Computed values

Compound, Space group, System, Functional, Result
ZrAg2Ga, I4/mmm, -, r2SCAN+SOC, enthalpy of formation -0.12 eV per atom
MgLaYAl, F-43m, -, DFT-PBEsol, atomic volume 26.0 A^3/atom
ScHf2NbO8, I-4, -, DFT-PBEsol, lowest optical-branch frequency at the BZ center (negative for an imaginary mode) 89.82 1/cm; ε∞ (isotropic average) 5.520; polarization-averaged long-wavelength refractive index 2.349; signed birefringence (nε − nω) -0.127
ScAl4N5, "I-4m2, tetragonal", -, MS-PBEl, electron effective mass m* 0.48 m₀
WMo2S4Te2, "Cm, monoclinic", +1% strain applied along the [010] axis, rVV10, theoretical band gap Eg 0.68 eV
SnPbSeTe, Pmn21, -, DFT (LDA), atomic volume 28.9 A^3/atom
ScRhAu2, "P4/mmm, tetragonal", -, DFT-r2SCAN, phonon-induced electrical resistivity parallel to the basal plane at 300 K 13.19 μΩ-cm; c-axis resistivity due to electron-phonon scattering at 300 K 28.05 μΩ-cm; electron-phonon coupling constant λ 0.157; electron mean free path at 300 K 35.26 nm
AgAlSiO4, I-4, -, DFT-PBEsol, enthalpy of formation -2.30 eV per atom